{"compound": "trinickel silicide (Ni₃Si)", "space_group": "Pm3̄m, no. 221", "system": "vacancy-mediated migration of Be, Ni-site species + V_Ni pair, chemical-potential range cut off by elemental precipitation or spontaneous vacancies, stability against other compounds not imposed", "method": "RPBE on r2SCAN geometries", "remark": "the same calculation in r2SCAN missed its lab check; an upper bound; diffusion in real samples may be far faster", "activation energy of diffusion with equilibrium vacancies, Ni-rich [eV]": 2.29, "activation energy of diffusion with equilibrium vacancies, Si-rich [eV]": 1.72}
{"compound": "titanium monosilicide (TiSi)", "space_group": "Pnma, no. 62", "system": "vacancy-mediated migration of Sb, on the Si site, paired with a V_Si, axes b < c < a, rich limits from the pure elements or spontaneous vacancy formation, competing phases ignored", "method": "r2SCAN meta-GGA", "remark": "this method missed its lab check; diffusion in real samples may be far faster", "activation energy of diffusion with equilibrium vacancies, Ti-rich [eV]": 4.06, "activation energy of diffusion with equilibrium vacancies, Si-rich [eV]": 5.67}
{"compound": "RhSi", "space_group": "Pnma", "system": "Ni migration by the vacancy mechanism, on Rh's site, paired with a vacancy of Rh, axes b < a < c, rich limits set by the pure elements or spontaneous vacancies, ignoring other compounds", "method": "r2SCAN meta-GGA", "remark": "this method missed its lab check; diffusion in real samples may be far faster", "activation energy of diffusion with equilibrium vacancies, Rh-rich [eV]": 5.60, "activation energy of diffusion with equilibrium vacancies, Si-rich [eV]": 3.91}
{"compound": "nickel disilicide (NiSi₂)", "space_group": "Fm3̄m, no. 225", "system": "vacancy-mediated migration of Au, Si-site species + V_Si pair, chemical-potential range cut off by elemental precipitation or spontaneous vacancies, stability against other compounds not imposed", "method": "RPBE on r2SCAN geometries", "remark": "the same calculation in r2SCAN missed its lab check; diffusion in real samples may be far faster", "activation energy of diffusion with equilibrium vacancies, Ni-rich [eV]": 1.46, "activation energy of diffusion with equilibrium vacancies, Si-rich [eV]": 1.93}
{"compound": "W", "space_group": "Pm-3n", "system": "Mn migration by the vacancy mechanism, on W's site, paired with a vacancy of W", "method": "RPBE on r2SCAN geometries", "remark": "the same calculation in r2SCAN missed its lab check on differences between solutes", "activation energy of diffusion with equilibrium vacancies [eV]": 6.18, "diffusion activation energy at constant vacancy concentration [eV]": 2.71}
{"compound": "TaSi2", "space_group": "P6222", "system": "Pd migration by the vacancy mechanism, on Si's site, paired with a vacancy of Si, rich limits set by the pure elements or spontaneous vacancies, ignoring other compounds", "method": "PBEsol on r2SCAN geometries", "remark": "the same calculation in r2SCAN missed its lab check; diffusion in real samples may be far faster", "activation energy of diffusion with equilibrium vacancies, Ta-rich [eV]": 2.24, "activation energy of diffusion with equilibrium vacancies, Si-rich [eV]": 3.11}
{"compound": "zirconium disilicide (ZrSi₂)", "space_group": "Cmcm, no. 63", "system": "vacancy-mediated migration of Mn, replacing Zr, paired with a vacancy on the Zr sublattice, axis lengths c < a < b, element-rich limits from the pure elements or spontaneous vacancy formation, ignoring other compounds", "method": "PBEsol on r2SCAN geometries", "remark": "the same calculation in r2SCAN missed its lab check; diffusion in real samples may be far faster", "activation energy of diffusion with equilibrium vacancies, Zr-rich [eV]": 7.41, "activation energy of diffusion with equilibrium vacancies, Si-rich [eV]": 5.13}
{"compound": "VN", "space_group": "P-6m2", "system": "Bi migration by the vacancy mechanism, on N's site, paired with a vacancy of N, rich limits set by the pure elements or spontaneous vacancies, ignoring other compounds", "method": "r2SCAN meta-GGA", "remark": "this method missed its lab check; a structure wasn't relaxed in its final electronic state; an upper bound; diffusion in real samples may be far faster", "activation energy of diffusion with equilibrium vacancies, V-rich [eV]": 4.46, "activation energy of diffusion with equilibrium vacancies, N-rich [eV]": 7.17}
{"compound": "AlTi₂C", "space_group": "P6₃/mmc, no. 194", "system": "vacancy-mediated migration of Rh, substituting for Al, as a complex with a vacant Al site", "method": "optB86b-vdW on r2SCAN geometries", "remark": "the same calculation in r2SCAN missed its lab check; diffusion in real samples may be far faster", "diffusion activation energy at the equilibrium vacancy concentration, bulk Al reference [eV]": 3.61}
{"compound": "nickel monosilicide (NiSi)", "space_group": "Pnma, no. 62", "system": "vacancy-mediated migration of Rh, initial Rh substitution on the Si sublattice with an Si vacancy, most stable pair places Rh on a Ni site, setting b < a < c, chemical-potential bounds set by the pure elements or zero vacancy formation energy, no other compounds considered", "method": "r2SCAN meta-GGA", "remark": "this method missed its lab check; may not be converged with the cell's size; an upper bound; diffusion in real samples may be far faster", "activation energy of diffusion with equilibrium vacancies, Ni-rich [eV]": 1.46, "activation energy of diffusion with equilibrium vacancies, Si-rich [eV]": 2.41}
{"compound": "hafnium diboride (HfB₂)", "space_group": "P6/mmm, no. 191", "system": "vacancy-mediated migration of Mo, Hf-site species + V_Hf pair, chemical-potential range cut off by elemental precipitation or spontaneous vacancies, stability against other compounds not imposed", "method": "RPBE on r2SCAN geometries", "remark": "the same calculation in r2SCAN missed its lab check; may not be converged with the cell's size; a lower path may be missing; diffusion in real samples may be far faster", "activation energy of diffusion with equilibrium vacancies, Hf-rich [eV]": 10.17, "activation energy of diffusion with equilibrium vacancies, B-rich [eV]": 7.23}
{"compound": "HfN", "space_group": "Fm-3m", "system": "Cd migration by the vacancy mechanism, on Hf's site, paired with a vacancy of Hf, rich limits set by the pure elements or spontaneous vacancies, ignoring other compounds", "method": "RPBE on r2SCAN geometries", "remark": "the same calculation in r2SCAN missed its lab check; diffusion in real samples may be far faster", "activation energy of diffusion with equilibrium vacancies, Hf-rich [eV]": 4.72, "activation energy of diffusion with equilibrium vacancies, N-rich [eV]": 3.95}
{"compound": "hafnium (Hf)", "space_group": "P6₃/mmc, no. 194", "system": "vacancy-mediated migration of Sn, substituting for Hf, as a complex with a vacant Hf site", "method": "optB86b-vdW on r2SCAN geometries", "remark": "the same calculation in r2SCAN missed its lab check on differences between solutes", "activation energy of diffusion with equilibrium vacancies [eV]": 3.13, "diffusion activation energy at constant vacancy concentration [eV]": 0.81}
{"compound": "NbN", "space_group": "P-6m2", "system": "Sb migration by the vacancy mechanism, on N's site, paired with a vacancy of N, rich limits set by the pure elements or spontaneous vacancies, ignoring other compounds", "method": "optB86b-vdW on r2SCAN geometries", "remark": "the same calculation in r2SCAN missed its lab check; a structure wasn't relaxed in its final electronic state; diffusion in real samples may be far faster", "activation energy of diffusion with equilibrium vacancies, Nb-rich [eV]": 5.43, "activation energy of diffusion with equilibrium vacancies, N-rich [eV]": 8.10}
{"compound": "Ti", "space_group": "P63/mmc", "system": "Na migration by the vacancy mechanism, on Ti's site, paired with a vacancy of Ti", "method": "optB86b-vdW on r2SCAN geometries", "remark": "the same calculation in r2SCAN missed its lab check on differences between solutes; a structure wasn't relaxed in its final electronic state", "activation energy of diffusion with equilibrium vacancies [eV]": 2.51, "diffusion activation energy at constant vacancy concentration [eV]": 0.33}
{"compound": "W2C", "space_group": "P-31m", "system": "Pt migration by the vacancy mechanism, on W's site, paired with a vacancy of W, rich limits set by the pure elements or spontaneous vacancies, ignoring other compounds", "method": "PBEsol on r2SCAN geometries", "remark": "the same calculation in r2SCAN missed its lab check; diffusion in real samples may be far faster", "activation energy of diffusion with equilibrium vacancies, W-rich [eV]": 4.49, "activation energy of diffusion with equilibrium vacancies, C-rich [eV]": 4.38}